First-principles data

monoclinic Ca₄GeBr₄ (C2/m, no. 12) by r²SCAN+rVV10 shifted to the HSE06 gap => refractive index n (λ → ∞) 2.34, ion-clamped dielectric constant 5.49, refractive index at 589 nm 2.78, static electronic birefringence 0.172, birefringence at 589 nm 0.101, direct-transition absorption onset at α = 1 × 10⁴ cm⁻¹ 1.11 eV
orthorhombic Ga₃Ru₄Nb (Pmmm, no. 47) by DFT-r2SCAN => unscreened plasma frequency 4.35 eV, √⟨v_F²⟩ 4.82 ×10⁵ m/s, resistivity–mean free path product (ρλ) 13.3 ×10⁻¹⁶ Ω m², smallest intraband plasma frequency 3.45 eV, largest intraband plasma frequency 5.29 eV, resistivity–mean free path product along the best axis 9.55 ×10⁻¹⁶ Ω m²